First-principles data

| compound | system | method | remark | log10 of the backward rate constant in s⁻¹ (300 °C, per site at unit coverages) |
|---|---|---|---|---|
| surface reaction H₂(ads) + F(ads) → HF(ads) + H(ads) on Mo(110) bearing 10.7 preadsorbed F per nm² | surface cell area 1.12 nm² | harmonic transition-state theory on rev-vdW-DF2 | this method missed its lab check on clean surfaces' barriers; an adsorbed state may be short-lived; the layer has a lower arrangement that the search missed | 7.8 |
| reaction Ru(C6H6)(chd)* → Ru(cyclo[CCHCHCHCHCH])(chd)* + H* on Ru(0001) precovered with 1.3 C6H6 per nm² | 1.59 nm² cell, chd: 1,3-cyclohexadiene | harmonic transition-state theory on RPBE//rev-vdW-DF2 | the barrier may be too high, as the path starts above the reactants' lowest state | -3.7 |
| B2* dissociation into 2 B* on the Si-terminated (112) surface of tetragonal MoSi₂ | - | harmonic transition-state theory on rev-vdW-DF2 | this method missed its lab check on barriers; the surface itself rearranges; an adsorbed atom has sunk below the surface; the barrier may be far too high, as the path may not begin at the reactant's lowest pose; only an estimate, as no saddle converged | 3.9 |
| the reaction CN* → C* + N* on Rh(111) precovered with 4.0 C per nm² | 1.01 nm² cell | harmonic transition-state theory on RPBE//rev-vdW-DF2 | - | -0.1 |